[r2SCAN] amorphous InGaZnO4 quenched at 270 K/ps, O atom (bonded to 1 Ga and 3 Zn; 2.98 Å from the defect) at interstitial H (charge -1; as H on metal; nearest metals Zn at 1.7 Å, In at 1.8 Å, Zn at 2.9 Å, Ga at 3.2 Å and In at 3.4 Å) (remark: such values missed their lab check; a learned potential made the glass; usually not the lowest form at this charge; includes a lasting rearrangement of the glass; the sign means little, as η is near 1): ¹⁷O quadrupole coupling constant (C_Q) = 2.80 MHz, EFG asymmetry parameter η = 0.92